[PET-OMAD-S (machine-learned potential)] Cd2Mg2TeSe3 in No. 8: S-wave velocity of the polycrystalline material = 1.657 km/s, Debye temperature from elastic constants = 181.7 K